{"compound": "erbium titanium antimonide ErTiSb", "space_group": "I4/mmm", "method": "r²SCAN", "formation energy per atom [eV/atom]": -0.9}